Simulation summary

1. ordered W0.5Mo0.5S1.25Se0.75 in No. 156, +3.6% biaxial strain parallel to (0001), zero out-of-plane strain: rVV10 theoretical VBM–CBM gap 0.0 eV
2. ordered Ge0.5Si0.5O2 in No. 187: PBEsol formation energy per atom -2.1 eV atom⁻¹